Computed values

r2SCAN+rVV10 run on initially bare amorphous InGaZnO4, after adsorbing 6.0 HBr per nm², removal of one surface atom as GaBr3(g), 1.16 nm² cell (remark: not checked against measurements; a rebuilt layer, which a real surface needn't reach; an upper bound; one patch of a glass that a learned potential made) finished: removal energy at the easiest site found, with any ligands taken from the surface = 2.93 eV
rev-vdW-DF2//r2SCAN+rVV10 run on otherwise hydrogen-terminated Si(110) surface, reaction Ge2H5* + H* → GeH2* + GeH4(g) (elimination from an adsorbed fragment; the group's GeH3 leaves with the other site's H, and its Ge atom bonds to that site) at two bonded surface atoms (Ge-Ge2H5 and Ge-H), A_cell = 1.25 nm² (remark: not checked against measurements) finished: reaction energy to the separated products = 1.66 eV, energy change to the adsorbed products, before desorption = 1.49 eV, energy required to desorb the gaseous product = 0.17 eV
r2SCAN+rVV10 with HSE06 band edges run on zinc-blende CdTe (space group F-43m), interstitial B (remark: a lower state may be missing; a charge may not be stable) finished: lowest value of q among the stable charge states = -1 e
harmonic transition-state theory on RPBE//rev-vdW-DF2 run on cleavage of adsorbed SiH2Cl2 to adsorbed SiH2Cl plus adsorbed Cl on Ru/Si-terminated CsCl-type RuSi(110) precovered to 6.2 CO per nm², slab cell with a surface area of 0.97 nm² finished: log10(reaction probability per collision from the gas) at 300 °C, site blocking by the layer ignored = -16.3
PBEsol ΔSCF on r2SCAN+rVV10 geometries run on fluorinated w-ZnO(10-10), 11.9 F nm⁻², surface Zn atom (bonded to 2 O and 2 F, and to F of the adsorbate; 2.7 Å below the adsorbate-free surface's top heavy atom) beside reacted ClF3 (split into ClF2 (on O and Zn) and F (on Zn)), surface coverage 0.75 nm⁻² (remark: its lab check passed, but had no case like this; the surface is metastable, as it has a lower form; its calibration, in a metal, may not carry over; other products may be lower) finished: Zn 2p3/2 binding energy (referenced to the vacuum level of the adsorbate-free surface, calibrated to one measured line) = 1028.54 eV
r2SCAN+rVV10 run on isolated Pt adatom at the A-type step (square microfacet) of Zr(0001) (remark: this method missed its lab check on metal adatoms; the slab's magnetism may be an artefact) finished: adsorption energy at the base of the step, with respect to an isolated atom (negative means binding) = -8.280 eV
RPBE//r2SCAN+rVV10 run on fivefold site on the (100) surface of ScF3, reaction Sc* + 3 F* + NH3(g) → Sc vacancy + ScF2(NH2)(g) + HF(g) at a top Sc atom (originally bonded to 5 F), 1.62 nm² slab cell (remark: r2SCAN+rVV10 missed its lab check on which materials etch; includes a rearrangement of the surface; the vacancy's form may be peculiar to r2SCAN+rVV10) finished: ΔE_rxn per atom removed (overall reaction) = 5.90 eV
RPBE run on diffusion of the pair of substitutional Mg and a vacancy on Al sites in bulk L12 Al3Sc (remark: not checked against measurements) finished: migration energy = 0.95 eV
LAK on r2SCAN geometries run on amorphous In-Ga-Zn oxide (In:Ga:Zn = 2:1:3), O atom (of a hydroxyl; neighbours Zn at 1.94 Å (which has 4 O), Zn at 2.08 Å (4 O), Zn at 2.26 Å (5 O); H at 0.996 Å; 1.0 Å from the defect) at interstitial H (charge -1; as a hydroxyl; nearest metals Zn at 2.3 Å, Zn at 2.3 Å, Zn at 2.5 Å, Zn at 2.6 Å and Zn at 2.8 Å) (remark: such values missed their lab check; a learned potential made the glass; metals trap two of the electrons, and in HSE06 such forms are almost never as stable as charge +1; includes a lasting rearrangement of the glass; the sign means little, as η is near 1) finished: ¹⁷O NMR quadrupolar coupling parameter C_Q = -4.29 MHz, quadrupolar asymmetry parameter ηQ = 0.91
r2SCAN run on gallium oxide Ga2O3 (space group No. 12), (100) cleavage with H occupying interstitial sites on the fracture plane, β-Ga2O3-type structure, b < c < a, β = 104°, 11.29 H/nm² (2 per primitive surface cell), charge-neutral cell, cleaved between atomic planes 1.83 Å apart, O-terminated on both faces, H on the relaxed cleaved surfaces finished: net Bader charge of hydrogen, the lower of its 2 different values = -0.01 e, Bader charge on H (higher of 2 distinct values) = 0.02 e, d_min(H-H) = 0.746 Å, H height above the topmost host atom (lower of 2 distinct values) = 2.37 Å, H height above the topmost host atom (higher of 2 distinct values) = 2.39 Å
r2SCAN run on interstitial Pd in amorphous Pd80Si20, starting positions at the largest voids, after relaxation, mean over sites (remark: a learned potential made the glass) finished: net Bader charge on Pd in the relaxed resting position = -0.30 e, Pd Bader volume at the local minimum = 15.7 Å³, magnetic moment of Pd at rest = 0 μB, nearest-neighbor distance of Pd in the relaxed structure = 2.36 Å
r2SCAN+rVV10 run on Hf0.5Zr0.5O2:Na (6.25 cat%) in the monoclinic P21/c phase with compensating V_O on 4.69% of sites, zero external stress, random alloy modelled by one Hf15Zr15Na2O61 SQS (remark: not checked against measurements) finished: short lattice constant of the pseudocubic cell = 5.129 Å, second-longest pseudocubic lattice parameter = 5.190 Å, largest of the three pseudocubic cell lengths = 5.306 Å
HISS run on missing arsenic atom near the interface of Al0.25Ga0.75As coherently grown on GaAs(001), 9.2 Å into the GaAs from interface 1, at a site bonded to 4 Ga, Fermi level at the VBM of GaAs, against grey As (remark: one site in one model; the defect moves or rebonds away from this site; not converged with the cell's size; not checked against measurements) finished: formation energy for a defect charge of -2 = 6.52 eV, formation energy for a defect charge of -3 = 7.34 eV
HSE06 run on 4H-SiC, complex of fluorine on the carbon site and scandium on the silicon site (FC–ScSi), 4H polytype, charge -1, spin 1/2, on the hexagonal site of Si and the quasi-cubic site of C, about Cs symmetry, nucleus: F with 1 Si at 1.61 Å and 1 Sc at 2.02 Å, part of the defect, 2.02 Å from the atom with the most spin (remark: in a test radical the isotropic part was over 25% off the all-electron value) finished: ¹⁹F hyperfine A-tensor eigenvalue with the smallest absolute value = 4.69 MHz, ¹⁹F principal hyperfine coupling constant (intermediate in magnitude) = -12.4 MHz, ¹⁹F principal hyperfine coupling constant (largest in magnitude) = 155 MHz, core spin-polarization component of the ¹⁹F isotropic HFCC = -38.8 MHz
r2SCAN ΔSCF run on monoclinic ZrO2 (space group P21/c), Nb on Zr's site next to Sr on Zr's site, charge -1, atom: O with 1 Nb at 1.84 Å, 1 Zr at 2.18 Å and 1 Sr at 2.35 Å, 1.8 Å from the defect (remark: such values missed their lab check) finished: O 1s core-level shift relative to the same site in the perfect crystal = -0.06 eV, O 1s core-level binding energy shift relative to the average over O sites in the perfect crystal = -0.29 eV, initial-state contribution to the O 1s core-level shift relative to the same site in the perfect crystal = 0.10 eV, final-state relaxation contribution to the O 1s BE shift from the perfect-lattice value at the same site = -0.16 eV
r2SCAN+rVV10//rev-vdW-DF2 run on the reaction SiClI3* → SiClI2* + I* on Si-terminated Mo5Si3(110) (remark: not checked against measurements) finished: reaction energy with each species adsorbed separately = -0.47 eV
r2SCAN run on a-GaZnO (Ga:Zn = 5:1), Ga atom (bonded to 5 O; to 4 O without the defect; 3.84 Å from the defect) at an O vacancy holding one H (charge -1; as H on metal; the missing O was bonded to 2 Ga and 1 Zn; nearest metals Ga at 1.6 Å, Ga at 1.6 Å, Zn at 2.3 Å, Ga at 2.9 Å and Ga at 3.1 Å) (remark: not checked against measurements; a learned potential made the glass; metals trap two of the electrons; without the cell's charged background, about 0.2 eV higher per unit of positive charge; with the core hole its sign may differ) finished: initial-state Ga 1s core-level shift (CLS) from the mean Ga binding energy in the defect-free film = -0.08 eV, Ga 1s binding energy shift without final-state effects, relative to the same atom in the absence of the defect = -0.32 eV
HSE06-D3(BJ)//r2SCAN+rVV10 run on hydroxylated monoclinic HfO2(-111) surface bearing 2.3 terminal OH and 2.3 bridging OH per nm², reaction O-H* + O-GaMe2* → (O)2GaMe* + CH4 (later ligand exchange; following O-H* + GaMe3 → O-GaMe2* + CH4; the grafted Ga is bonded to one O and one OH of the surface), A_cell = 1.31 nm² finished: calculated gap between the highest occupied and lowest unoccupied levels of the unreacted thin slab (surface states included) = 5.44 eV, top of the slab's occupied states referenced to vacuum before the step = -7.17 eV, energy of the slab's lowest unoccupied state relative to the vacuum level before reaction = -1.73 eV, calculated E_gap (thin slab, incl. surface states, TS) = 5.21 eV, calculated HOMO–LUMO gap of the thin slab after reaction (including surface states, any gaseous by-product removed) = 5.51 eV, vacuum-aligned highest occupied eigenvalue of the slab in the final state without any gas-phase product = -7.12 eV
LC-ωPBE-D3(BJ)/SMD//B3LYP-D4 run on the aqueous cleavage of the Si-Si bond of SiH2-Si on an edge of a ten-atom cage cut from silicon and capped with H, as on a (100) face (a cluster model of silicon) by OH⁻ with N(CH3)4⁺, 3 further explicit waters, etchant at 1 mol/L, its parts already together, associative path (remark: this method missed its lab check; the change with temperature is unreliable) finished: log10 of the Eyring rate constant per bond (s⁻¹) at 80 °C and 1 M preassociated etchant = 2.9
PBEsol ΔSCF on r2SCAN+rVV10 geometries run on clean Rh(111), O atom (in C3NiO3; bonded to C; O-C 1.14 Å) of the adsorbed product of the step Ni(CO)4 → Ni(CO)3* + CO*, surface coverage 1.01 nm⁻² (remark: its lab check passed, but had no case like this; the product may have lower forms; a charge-transfer final state, so the main line may lie higher) finished: O 1s BE (vs. EF, one-point calibration to experiment) = 532.58 eV
HSE06 run on alpha-Al2O3, ruthenium on the aluminum site (RuAl), charge 0, spin 1/2, about C3 symmetry, nucleus: Al with 6 O at 1.85 to 1.99 Å, 3.54 Å from the atom with the most spin, mean of 3 alike (remark: the isotropic part lacks core polarization) finished: smallest-magnitude principal component of A(²⁷Al) = 2.13 MHz, intermediate-magnitude principal component of A(²⁷Al) = 2.24 MHz, largest-magnitude principal value of the ²⁷Al hyperfine tensor = 4.22 MHz
LAK on r2SCAN geometries run on a-InGaO (In:Ga = 1:2), O atom (bonded to 3 Ga; 2.37 Å from the defect) at an O vacancy holding one H (charge +1; as H on metal; the missing O was bonded to 3 Ga; nearest metals Ga at 1.9 Å, Ga at 2.3 Å, Ga at 2.7 Å, Ga at 2.9 Å and Ga at 2.9 Å) (remark: such values missed their lab check; a learned potential made the glass) finished: ¹⁷O NMR quadrupolar coupling parameter C_Q = 6.50 MHz
rev-vdW-DF2 run on a 2-atom Rh cluster on Si(111), with one H on each top Si atom, lowest form found, including any reaction with the surface (remark: the same calculation in r2SCAN+rVV10 missed its lab check; an atom lies within the surface; the lowest form lies wholly beneath the top layer; it reacts with the surface, and a lower structure may well be missing) finished: binding energy per atom relative to isolated adatoms (positive = bound) = 0.36 eV, formation energy per atom with respect to bulk metal = 0.92 eV
r2SCAN run on Zn at the coincidence interface of Ru(0001) with Ta-terminated WC-type TaN(0001), one solute atom per 1.01 nm², matched at 16:13 surface cells, rotated by 13.9°, TaN strained by 2.2% and 2.2% (remark: this method missed its lab check; an idealized interface, with no sites tried inside the TaN; the host has moments that may be an artifact; the conductor would break within itself first) finished: free-surface minus interface segregation energy per solute atom (Rice-Wang, negative = embrittling), with the solute on the Ru fracture surface = -0.71 eV, change in work of separation per area for cleavage that leaves the solute on ruthenium = -0.11 J/m2
optB86b-vdW on r2SCAN geometries run on Ru-Al compound Ru2Al3 (space group No. 139), Re in solid solution, rich limits from the elemental reference phases or the onset of spontaneous vacancy formation, neglecting secondary compound phases (remark: the same calculation in r2SCAN missed its lab check) finished: activation energy for Ru-vacancy-mediated diffusion at equilibrium under Ru-rich conditions, referenced to the most stable site = 6.14 eV, activation energy for Al-vacancy-mediated diffusion at equilibrium under Ru-rich conditions, referenced to the most stable site = 2.56 eV, activation energy for Ru-vacancy-mediated diffusion at equilibrium under Al-rich conditions, referenced to the most stable site = 3.35 eV, activation energy for Al-vacancy-mediated diffusion at equilibrium under Al-rich conditions, referenced to the most stable site = 5.34 eV
r2SCAN+rVV10 run on H-covered 3C-SiC(001) 2×1 surface, neutral S atom on C's site, in-plane supercell area 1.52 nm² finished: mean distance from S in the second atomic layer to its bonded host neighbours = 2.18 Å, average length of the S–host bonds in the fourth atomic layer, in the trough between dimer rows = 2.23 Å, mean S–host bond length at a layer-4 site under a dimer row = 2.20 Å, average S–host bond length for S in the sixth atomic layer = 2.21 Å, mean length of the S atom's bonds to the host (in the eighth atomic layer) = 2.21 Å
PBEsol run on SnS-type monolayer of Pb2STe (Pb and S above, Pb and Te below), diagonally displaced polar state, full cell relaxation (remark: not checked against measurements) finished: relative energy E_rel with the polar configuration as reference = 8.99 meV per 4-atom cell
rev-vdW-DF2 run on HfH(cyclo[CCHCHCHCH])CpCl adsorbed on Hf/N-terminated HfN(100) (remark: this method missed its lab check) finished: reaction energy to form it from solid hafnium and gaseous CH4, HCl and H2 = 5.08 eV
r2SCAN run on polar orthorhombic (Pca21) HfO2 with Y on 6.25% of the cation sites and Ta on 6.25% of the cation sites, (001) film at 0% biaxial strain, one quasi-random Hf28Y2Ta2O64 cell, uniform polarization reversal with oxygen crossing the cation planes, through Pbcm (remark: the same calculation in r2SCAN+rVV10 missed its lab check; real films switch at far lower fields) finished: Ec (intrinsic, max. path slope, forward) = 18.7 MV/cm, intrinsic switching field from the maximum slope of the energy path, backward = 18.6 MV/cm
HSE06 on r2SCAN geometries run on a-GaZnO (Ga:Zn = 1:1), Ga atom (bonded to 4 O; 3.64 Å from the defect) at interstitial H (charge -1; as H on metal; nearest metals Zn at 1.6 Å, Zn at 1.7 Å, Ga at 2.8 Å, Ga at 3.3 Å and Zn at 3.4 Å) (remark: such values missed their lab check; a learned potential made the glass; usually not the lowest form at this charge; includes a lasting rearrangement of the glass; the sign means little, as η is near 1) finished: nuclear quadrupole coupling constant C_Q of ⁷¹Ga = -13.2 MHz
HSE06 run on normal As–As bond plus one extra H atom near the interface of Al2O3 with As-terminated GaAs(001), in the GaAs, 1.0 Å away from interface 1 with Al2O3, top (001) face, arsenic termination (remark: one site in one model; not checked against measurements) finished: hydrogen binding energy (positive when bound, relative to the free atom) for a charge-conserving reaction at q = 0 = 1.51 eV, hydrogen binding energy (positive when bound, relative to the free atom) for a charge-conserving reaction at q = -1 = 2.87 eV, H binding energy relative to the gas-phase atom (positive when bound, EF midway between the VBM and CBM of GaAs) = 1.96 eV, energy cost of removing the bound H as a free atom with EF at the conduction band edge of GaAs = 2.58 eV
DD-PBE0 on HSE06 geometries run on wurtzite AlN (space group P63mc), C on N's site next to Ti on Al's site, charge -1, spin 1/2, about Cs symmetry, nucleus: Al with 4 N at 1.85 to 1.90 Å, 3.14 Å from the atom with the most spin, mean of 2 alike finished: integrated spin magnetization in the atom's Voronoi volume = 0.005 electrons